Formula  Symmetry  System  Theory  Remark  Result
InGaZnO4 (amorphous, quench rate = 270 K/ps)  -  O atom (bonded to 2 In and 2 Zn at 2.04 to 2.37 Å), undefected host, quenched structure no. 4  LAK on r2SCAN geometries  such values missed their lab check; a learned potential made the glass  ¹⁷O QCC (C_Q) 2.02 MHz
interstitial H in amorphous In-Ga-Zn oxide (In:Ga:Zn = 2:1:3)  -  mean over samples  DD-PBE0 + transition-state theory with r2SCAN prefactors  a learned potential made the glass; the activation energy is too high, to judge by measurements  Ea of defect diffusion in charge state +1, 100–400 °C 1.31 eV
bare W(110) slab  -  reaction C2H5S* → C2H5* + S* at a full inhibitor layer of ethanethiol (bound by EtSH → C2H5S* + ½ H2; 6.1 per nm²), 1.48 nm² surface unit cell  r2SCAN+rVV10  other bonds change too  QTAIM charge of the reacting W atom at the transition state 0.31 e; QTAIM charge of the reacting C atom at the transition state -0.21 e; QTAIM charge of the reacting S atom at the transition state -0.75 e
gas-phase dissociative electron attachment e⁻ + MoO(OEt) → MoO + OEt⁻  -  -  PBE0-D3(BJ)//ωB97X-D3(BJ)  not checked against measurements  0 K thermochemical limit for the reaction 2.86 eV
gaseous RuHF2  -  -  ωB97M-V//PBE0-D3(BJ)  -  relative energy of the broken-symmetry doublet (quartet = 0) 59.1 kJ/mol
reaction of [TaO(OH)3(H2O)2] with C2H2O4 in water to give [Ta(C2O4)(OH)3(H2O)] and 2 H2O  -  ligand, in any protonation state: oxalate  ωB97M-V/SMD//B3LYP-D4 with no outer waters  not checked against measurements, and ωB97M-V/SMD's mean absolute error on binding constants is 8.1 log units  decadic logarithm of Keq at 25 °C 13.5; ΔrG° at 25 °C -76.8 kJ/mol
interstitial H in amorphous In-Ga-Zn oxide (In:Ga:Zn = 2:3:1)  -  charge -1, with H bonded to In at 1.90 Å, In at 1.97 Å, and 2.48 Å from the nearest O  DFT (r2SCAN)  a learned potential made the glass; this method's wavenumbers just missed their lab check  highest harmonic wavenumber of H 1279 cm-1; Bader charge of H -0.43 e
a-Ga2O3  -  O atom (bonded to 3 Ga; 2.33 Å from the defect) at an O vacancy (charge +2; the missing O was bonded to 3 Ga; nearest metals Ga at 2.4 Å, Ga at 2.5 Å, Ga at 2.6 Å, Ga at 3.5 Å and Ga at 3.5 Å)  DFT (r2SCAN)  not checked against measurements; a learned potential made the glass; includes a lasting rearrangement of the glass; without the cell's charged background, about 0.2 eV higher per unit of positive charge; with the core hole its sign may differ  ΔEB(O 1s, initial state) with respect to the pristine-film O average -0.03 eV; O 1s binding energy shift without final-state effects, relative to the same atom in the absence of the defect 0.10 eV
CHC* decomposition to C2* + H* on the Si termination of C49-TiSi2(021) in the a < c < b cell setting  -  -  r2SCAN+rVV10//rev-vdW-DF2  the same calculation in rev-vdW-DF2 missed its lab check  ETS − EIS, with the adsorbed reactant as initial state 1.29 eV
SbO + Br⁻ channel of DEA to gaseous SbOBr  -  -  CCSD(T)//ωB97X-D3(BJ)  not checked against measurements  0 K thermochemical limit for the reaction -0.45 eV
gas-phase reaction [Sn(NMe2)2]2 → 2 Sn(NMe2)2  -  -  PBE0-D3(BJ)  not checked against measurements  dissociation enthalpy at 298 K 124.7 kJ/mol; ΔS(298 K, 1 bar) for the reaction 207 J/(mol K)
the gas-phase ion-pair formation e⁻ + PbH3 → PbH2⁺ (as loosely held pieces) + H⁻ + e⁻  -  -  PBE0-D3(BJ)//ωB97X-D3(BJ)  not checked against measurements  0 K thermochemical limit for the reaction 7.52 eV
Sc-Nb co-doped m-ZrO2 (P21/c), 12.5 cat% Sc and 12.5 cat% Nb  -  relaxed lattice parameters and positions (zero stress), one Zr24Sc4Nb4O64 SQS, no configurational averaging  r2SCAN+rVV10  -  mean Z* of Sc 4.00 e; mean Z* of Zr 5.35 e; mean Z* of Nb 6.29 e; mean Z* of O -2.65 e
non-crystalline TiO2 with 4.1 surface OH groups per square nanometer  -  reaction [C4H9S]* + Ru(tmm)(CO)3 → [C4H9S]Ru(tmm)(CO)2* + CO (Ru(tmm)(CO)3 = tricarbonyl(trimethylenemethane)ruthenium) at a full inhibitor layer of butanethiol (bound by BuSH + OH* → C4H9S* + H2O; 2.7 per nm²), less one molecule per cell,, 1.46 nm² periodic slab, gas held at 10 Pa  transition-state theory on ωB97M-V//r2SCAN+rVV10  not checked against measurements; one patch of a glass that a learned potential made; with estimated vibrations  kB T² d ln k_des/dT for the gaseous product at 250 °C 0.19 eV; log10(k_des/s⁻¹) of the gaseous product at 250 °C 12.5
Ge  -  copper at a substitutional site (Cu_Ge)  hybrid DFT (HSE06)  an unsure finite-size correction; spin-orbit coupling matters here, and is left out; less sure for a partly filled d or f shell; a charge may not be stable; this method missed its lab check  trap level Et − Ev (2−/3−) 0.73 eV; trap depth Ec − Et (2−/3−) 0.03 eV
monoclinic HfO2  P21/c  La on Hf's site next to interstitial H, charge +1, spin 1/2, about C1 symmetry, nucleus: H with 1 O at 0.98 Å, 1 Hf at 2.33 Å and 1 La at 2.85 Å, part of the defect, 3.95 Å from the atom with the most spin  PBEsol on HSE06 geometries  -  isotropic ¹H HFCC a_iso -0.04 MHz; ¹H dipolar hyperfine coupling T (A∥ = a_iso + 2T) 0.76 MHz; spin density integrated over the atom's Voronoi cell 0.000 electrons
Ag  Fm-3m  In_Ag–Pt_Ag defect pair, supercell with 108 lattice sites  PBEsol on rescaled r2SCAN geometries  not checked against measurements; only an order of magnitude, with no vibrational entropy  log10 of the equilibrium association constant K = [XY]/([X][Y]) in dilute solution at 100 °C (pair and free-solute concentrations per host atom) 2.6; log10 of the equilibrium association constant K = [XY]/([X][Y]) in dilute solution at 400 °C (pair and free-solute concentrations per host atom) 1.9
P21/c HfO2 with 6.25% of the cations replaced by La, charge-balanced by O vacancies at 1.56% site concentration  -  on a (001) polar-phase template at +3% epitaxial strain, in its own energetically favored orientation, one Hf30La2O63 quasirandom configuration  r2SCAN+rVV10  -  effective coordination number of La 6.1; average first-shell bond length of La 2.357 Å; effective coordination number of Hf 6.5; average first-shell bond length of Hf 2.129 Å; effective coordination number of O 3.3; average first-shell bond length of O 2.138 Å
α-quartz SiO2  P3221  silver on the silicon site (Ag_Si), charge 0, spin 1/2, about C2 symmetry, nucleus: Ag with 4 O at 1.89 to 2.05 Å, part of the defect, 2.05 Å from the atom with the most spin  hybrid DFT (HSE06)  HSE06, which gave the structure, may spread the hole too far  spin density integrated over the atom's Voronoi cell 0.100 electrons; PAW-sphere s spin population of the atom -0.024 electrons; p-orbital spin population in the atom's PAW sphere 0.010 electrons; d contribution to the site's PAW-sphere spin magnetisation 0.116 electrons; atomic f spin population ρf (PAW sphere) 0.002 electrons
a-HfO2 on monolayer MoS2  -  O atom (bonded to 1 H at 1.01 Å and 3 Hf at 2.23 to 2.28 Å; bonded to the added H; 3.7 Å into the amorphous HfO2 from the interface) at interstitial H (charge +1; 3.7 Å into the amorphous HfO2 from the interface) in a stack  HSE06 ΔSCF on HSE06+D3(BJ) geometries  atoms' shifts narrowly missed their lab check; one small model of the interface  O 1s core-level shift relative to the same atom in the defect-free structure 1.79 eV
MgO  -  gallium on the magnesium site (Ga_Mg), defect charge of +1  DFT (PBEsol)  -  onsite force constant Φii of the gallium atom along any direction 15.7 eV/Å²
an isolated pair of neutral Sr and Ta atoms  -  lowest electronic state found, relative to the separate atoms  scalar-relativistic Hartree-Fock  not checked against measurements; lacks spin-orbit coupling, which matters here  two-body interaction energy at 1.8 Å separation 10.51 eV; two-body interaction energy at 2 Å separation 5.312 eV; two-body interaction energy at 2.2 Å separation 2.737 eV; two-body interaction energy at 2.4 Å separation 1.381 eV; two-body interaction energy at 2.6 Å separation 0.629 eV
HfO2:(La,Nb) in the polar Pca2₁ phase, on 6.25% and 6.25% of cation sites respectively  -  (001) film, 0% biaxial strain, one Hf28La2Nb2O64 SQS  r2SCAN+rVV10  -  mass density 9.963 g cm⁻³; ω_eff of the polar phonons 293 cm-1
cod adlayer on Rh(211)  -  1.78 nm² cell, cod: 1,5-cyclooctadiene  r2SCAN+rVV10//rev-vdW-DF2  not checked against measurements; a forced packing, past saturation; the slab's lower magnetic state isn't used  coverage-averaged adsorption energy at 3.4/nm², per adsorbate, negative when stable -1.81 eV
Ru  P63/mmc  free-standing 1.22 nm diameter [0001] nanowire, 37 atoms per repeat, in a competing spin state with moments of up to 0.55 μB that sum to 0.23 μB  PBEsol on rescaled r2SCAN geometries  functionals differ widely on its moments  energy per 37-atom cell above the magnetic state with local moments of up to 0.55 μB totaling 0.39 μB 0.00 eV
W5Si3  I4/mcm  chemical (antisite) disorder, long-range order parameter S = 0.76, with 1 fully ordered and 0 fully disordered  r2SCAN on PBEsol geometries  -  g(EF), electronic density of states per atom at the Fermi level 0.50 states/(eV atom); ΔE per atom with respect to the ideal crystal 0.149 eV per atom
distorted cubic TaN(100), bare, with adsorbed SOCl2  -  coverage 0.65 per nm², reacted: split into SO (on Ta) and 2 × Cl (on Ta), 2 S-Cl bonds opened  vdW-DF2  distant slab atoms move, so it may depend on the cell's size; the thin slab distorts; the surface is metastable, as it has a lower form  shortest interfacial O-Ta bond, adsorbate O to substrate Ta 1.96 Å
bare Cu(111) slab  -  reaction [C4H10O3P]* + MoO2Cl2 → Cl* + [C4H10O3P]MoO2Cl* at a full inhibitor layer of butylphosphonic acid (bound by BuPO3H2 → PC4H10O3* + ½ H2; 5.4 per nm²), less one molecule per cell,, 1.48 nm² periodic slab, gas held at 10 Pa  transition-state theory on rev-vdW-DF2//r2SCAN+rVV10  not checked against measurements; from a constrained structure, not a true saddle; the reference layer relaxed to a lower form; the top may be a constrained point on the way into the layer; with estimated vibrations  Arrhenius activation energy Ea with the adsorbed state as initial state, T = 400 °C 0.66 eV; log10(k/s⁻¹) from the adsorbed state at 400 °C 7.2; base-10 logarithm of the reverse rate coefficient in s⁻¹ at 400 °C 5.8; log10 of the gross forward rate per site in s⁻¹ at 400 °C, not corrected for the reverse reaction -3.4
gaseous CoH2Cl  -  name: chlorodihydridocobalt  ωB97M-V without VV10//ωB97X-D3(BJ)  not checked against measurements; a ground state's spin is unsure; a species has a lower, rearranged form  isotropic static electronic polarizability 6.74 Å3
Sn-doped m-ZrO2 (P21/c), 6.25 cat% Sn  -  relaxed lattice parameters and positions (zero stress), one Zr30Sn2O64 SQS, no configurational averaging  r2SCAN+rVV10  -  mean Z* of Sn 4.61 e; mean Z* of Zr 5.29 e; mean Z* of O -2.62 e
carbon-doped oxide (SiCOH) with one CH3 for every three Si (amorphous Si30C10O55H30 model)  -  reaction Si-O + HCl → Si-Cl + H-O of one molecule with one Si-O bond, cleavage of one 1.63 Å bond chosen for a low-lying product, between an attacked Si bonded to 3 O and 1 C and a leaving O bridging 2 Si at an angle of 151°  r2SCAN+rVV10  barely checked against measurements; the glass is a bond-switching model; probably about 0.2 eV too low, to judge by coupled cluster on molecules  transition-state energy relative to the gas-phase molecule and pristine glass 1.07 eV; transition-state energy above the molecule's lowest state beside the bond 1.18 eV
polar Pca2_1 Hf0.5Zr0.5O2(001) slab between the (110) faces of two tungsten electrodes shorted together  -  8 cation planes thick, ordered alloy, bcc W strained to fit the film, abrupt single-domain model, polarization counted from cubic fluorite, with 1/2 O removed for each outermost cation at its top interface  TASK on r2SCAN+rVV10 geometries  not checked against measurements  difference in average electron barrier height of the two interfaces (polarization up minus down) -0.53 eV